DFT results

## 6H-perovskite Ba₃NiRu₂O₉
r2SCAN results
magnetic moment per atom: 0.00 μB per atom

## ScGa in Pm3̄m, cubic
r2SCAN results
magnetic moment per atom: 0.00 μB per atom

## K2NiF4-type Ca₂SiO₄
r2SCAN results
magnetic moment per atom: 0.00 μB per atom

## YIn(BO₃)₂ in R3̄, rhombohedral
r2SCAN results
magnetic moment per atom: 0.00 μB per atom

## Pb₈Ti₇WO₂₄ in Pm3̄m, cubic
HSE06 results
magnetic moment per atom: 0.04 μB per atom

## PaVB4 in Cmmm
r2SCAN results
magnetic moment per atom: 0.00 μB per atom

## Ba₂Bi₃ in Immm, orthorhombic
r²SCAN+rVV10 results
magnetic moment per atom: 0.00 μB per atom

## Cs₄VCl₆ in R3̄c, rhombohedral
r²SCAN+rVV10 results
remark: the magnetic order is undecided
magnetic moment per atom: 0.00 μB per atom

## In₃₁TiN₃₂ in Pm3̄m, cubic
r²SCANh results
magnetic moment per atom: 0.00 μB per atom

## Cu₈Ge in Cmcm, orthorhombic
r²SCAN+rVV10 results
magnetic moment per atom: 0.00 μB per atom

## orthorhombic ZnSiN2 in Pna21
r²SCAN+rVV10 results
magnetic moment per atom: 0.00 μB per atom

## CsErW2O8 in C2/c
r2SCAN results
remark: 4f moments left out
magnetic moment per atom: 0.00 μB per atom

## BePt7(SO4)8 in P-1
HSE06 results
magnetic moment per atom: 0.00 μB per atom

## TaHSe in R3̄m, rhombohedral
rev-vdW-DF2 results
magnetic moment per atom: 0.00 μB per atom

## vulcanite (CuTe)
LDA results
magnetic moment per atom: 0.00 μB per atom

## BaAl₂Te₄ in Cccm, orthorhombic
HSE06+D3 results
magnetic moment per atom: 0.00 μB per atom